{"compound": "InAl₂N₃", "space_group": "P-3m1, trigonal", "method": "PET-MAD-S 1.6+D3(BJ) (machine-learned potential)", "mean atomic volume [A^3/atom]": 12}